We ran rev-vdW-DF2 on Pt(CH$_2$CHCH$_2$)$_2$/PtSi(011) (b < a < c setting, Si-terminated) with 5.7 I/nm² preadsorbed (supercell area of 1.58 nm²) (remark: the surface itself rearranges; the layer rearranges into a higher form than its reference, and a lower one may exist; an adsorbed state may be short-lived) and found that its q$_{ads}$ (Bader) is -1.39 e, its work function shift upon adsorption is -0.26 eV and its highest harmonic vibrational frequency of the adsorbate is 3114 1/cm.
When Si$_2$Cl$_6$ on the Si-terminated (112) surface of tetragonal MoSi$_2$ bearing 8.1 CO species per nm² (supercell area of 1.24 nm²) is calculated with rev-vdW-DF2 (remark: the surface itself rearranges; the layer rearranges into a lower form than its reference; an adsorbed state may be short-lived; the layer has a lower arrangement that the search missed; may include a further rebuilding of the surface), the q$_{ads}$ (Bader) is 0.01 e, the work function shift upon adsorption is -0.16 eV and the highest harmonic vibrational frequency of the adsorbate is 594 1/cm.